Calculated properties

## CaYO₂Cl(010) slab [#12], t_film = 3.9 Å
r²SCAN+D3(BJ)-ATM results
γ_surf: 0.89 J/m^2

## Co4NiCu [P3m1], (11-20) surface, 3.7 Å film
r²SCAN results
workfunction: 4.35 eV

## ScTiCo2 [Fm-3m], (110) surface, 6.4 Å film
optPBE-vdW results
remark: doubtful: it includes the strain energy of another functional's geometry
γ_surf: 1.80 J/m^2

## HfZrMoZn [P4mm], (110) surface, 11.9 Å film
r²SCAN-L results
mean density of states in a window of roughly ±0.2 eV centred on E_F: 1.027 states/eV per atom